Crystal, Space group, Method, Remark, Average electron effective mass [mₑ]
V4O2HF7, P1, DFT (PBEsol), doubtful: two programs disagree under PBEsol, 4.07
monoclinic CsZnBr3, C2/m, GAM, -, 0.36